DFT results

| compound | symmetry | functional | volume [Å³/atom] |
|---|---|---|---|
| tetragonal SnZnO2 | P4mm, tetragonal | DFT (LDA) | 16 |
| monoclinic Ni2OTe | P21/m, monoclinic | DFT-PBE | 14 |